SevenNet-l3i5 (machine-learned potential) predicts that a neutral In antisite on the Al site (InAl) (site 1 of 2) in trigonal Al₂Ga₃InAs₆ (No. 156) (vs. pure elements, 36 atoms/cell) has a defect formation energy of 0.57 eV. PBE+D3 gives a neutral Ge antisite on the Mg site (GeMg) in monoclinic MgGeO₃ (No. 12) (vs. pure elements, 30 atoms/cell) (remark: doubtful: it includes the strain energy of another functional's geometry) a defect formation energy of 4.95 eV. PET-MAD-S 1.6 (machine-learned potential) gives a neutral S vacancy defect (VS) (site 1 of 4) in monoclinic ordered Ta₀.₇₅Nb₀.₂₅S₂ (No. 12) (vs. pure elements, 24 atoms/cell) (remark: doubtful: it includes the strain energy of another functional's geometry) a defect formation energy of 3.50 eV. PBE+D3(BJ) predicts that a neutral interstitial F atom (Fᵢ) in trigonal S (No. 152) (vs. pure elements, 24 atoms/cell) (remark: doubtful: it includes the strain energy of another functional's geometry) has a defect formation energy of -0.90 eV. r²SCAN+D3(BJ) gives a neutral Cu vacancy defect (VCu) in orthorhombic CuThRbS₃ (No. 63) (vs. pure elements, 36 atoms/cell) (remark: doubtful: it includes the strain energy of another functional's geometry) a defect formation energy of 1.45 eV. MACE-MPA-0 (machine-learned potential) predicts that a neutral O vacancy defect (VO) (site 3 of 4) in monoclinic ordered Hf₀.₅Zr₀.₅O₂ (No. 4) (vs. pure elements, 24 atoms/cell) has a defect formation energy of 6.09 eV. PBEsol predicts that a neutral Sn antisite on the Si site (SnSi) (site 2 of 2) in monoclinic Sn₃GeSi₂N₈ (No. 6) (vs. pure elements, 28 atoms/cell) has a defect formation energy of 3.33 eV. PBEsol predicts that a neutral In-on-Ga antisite (site 1 of 3) in InGaAs2 (P1) (24-atom cell, from the pure elements) has a defect formation energy of 0.16 eV. PBEsol gives a neutral Sn antisite on the Ge site (SnGe) (site 3 of 9) in rhombohedral ordered Sn₀.₁Ge₀.₉ (No. 160) (30-atom host supercell, Sn-rich regime) a defect formation energy of 0.18 eV. SevenNet-0 (machine-learned potential) predicts that a neutral B vacancy defect (VB) (site 2 of 5) in trigonal GaB₅N₅P (No. 156) (vs. pure elements, 48 atoms/cell) has a defect formation energy of 4.12 eV. r2SCAN gives a neutral Zn vacancy defect (VZn) in spinel Cr₂ZnSe₄ (vs. pure elements, 28 atoms/cell) a defect formation energy of 2.35 eV. PET-OMAD-S (machine-learned potential) predicts that a neutral O vacancy defect (VO) (site 2 of 2) in hexagonal SiO₂ (No. 182) (36-atom host supercell, Si-rich regime) has a defect formation energy of 1.12 eV. optB86b-vdW predicts that a neutral S antisite on the Pt site (SPt) in trigonal PtS₂ (No. 164) (27-atom host supercell, S-rich regime) (remark: doubtful: it includes the strain energy of another functional's geometry) has a defect formation energy of 0.56 eV. PET-OMat-S (machine-learned potential) predicts that a neutral Ge vacancy defect (VGe) (site 2 of 2) in monoclinic Sn₃Ge₂SiN₈ (No. 6) (vs. pure elements, 28 atoms/cell) has a defect formation energy of 7.99 eV. PBEsol gives a neutral Cl interstitial (Clᵢ) in orthorhombic ordered LiCl₀.₈Br₀.₂ (No. 71) (vs. pure elements, 30 atoms/cell) a defect formation energy of 2.16 eV. r²SCAN+rVV10 predicts that a neutral Be interstitial (Beᵢ) in cubic ordered BeTe₀.₂₅Se₀.₇₅ (No. 215) (vs. pure elements, 32 atoms/cell) (remark: doubtful: it includes the strain energy of another functional's geometry) has a defect formation energy of 4.00 eV. PBE predicts that a neutral Hf vacancy (site 1 of 2) in Hf4WC5 (R-3m) (30-atom cell, from the pure elements) (remark: doubtful: it includes the strain energy of another functional's geometry) has a defect formation energy of 7.22 eV. SevenNet-0 (machine-learned potential) predicts that a neutral Cd vacancy in CdHgSSe (P3m1) (36-atom cell, from the pure elements) has a defect formation energy of 2.42 eV. r2SCAN predicts that a neutral Cs interstitial (Csᵢ) in orthorhombic Ag₂CsI₃ (No. 63) (vs. pure elements, 24 atoms/cell) (remark: doubtful: it includes the strain energy of another functional's geometry) has a defect formation energy of 0.23 eV. PET-OMAD-S (machine-learned potential) gives a neutral interstitial H atom (Hᵢ) in rhombohedral Ga₅N₂P₂As (No. 160) (vs. pure elements, 40 atoms/cell) a defect formation energy of -0.15 eV. PBEsol predicts that a neutral In vacancy defect (VIn) in rhombohedral Ti₂InLiO₆ (No. 146) (vs. pure elements, 40 atoms/cell) has a defect formation energy of 8.70 eV. PET-OMat-S+D3(BJ) (machine-learned potential) gives a neutral Hg antisite on the Cd site (HgCd) (site 2 of 3) in monoclinic ordered Cd₀.₇₅Hg₀.₂₅Te (No. 6) (vs. pure elements, 32 atoms/cell) a defect formation energy of 0.55 eV. LDA gives a neutral Sn vacancy defect (VSn) (site 1 of 2) in trigonal Sn₂TiS₃Se₃ (No. 156) (vs. pure elements, 36 atoms/cell) (remark: doubtful: it includes the strain energy of another functional's geometry) a defect formation energy of 2.94 eV. PBEsol gives a neutral O vacancy (next to 2 Ce and 2 Th) in Th2CeO6 (Immm) (36-atom cell, from the pure elements) a defect formation energy of 4.48 eV.